First-principles data

| Crystal | Space group | Case | Method | Density of states within about 0.4 eV of the Fermi level [states/eV per atom] |
|---|---|---|---|---|
| WPt2Cu | P4/mmm | neutral W-on-Cu antisite, 32-atom cell | r²SCAN | 0.513 |